First-principles data

compound; symmetry; system; method; remark; result
Fe2CoNi; P4/mmm; (001) plane strained biaxially by +1%; DFT (PBE); -; calculated band gap 0.00 eV
ZrSi2N4; R3m; at the lattice parameters of GeSi2N4; HSE06@PBE; -; calculated smallest direct gap 3.572 eV
ZnBiF6; R-3; uniaxial strain ε = +2.4% along [0001]; PET-MAD-S 1.6 (machine-learned potential); doubtful: it relaxed to a cell whose proportions differ from the given one's by over 8%; "energy relative to the unstrained cell 1.242 meV/atom; uniaxial stress, positive in tension 1.140 GPa"
MoFe; Cmme; uniaxial strain ε = +1% along [100]; EAM (force field); -; "energy relative to the unstrained cell 0.982 meV/atom; uniaxial stress, positive in tension 2.267 GPa"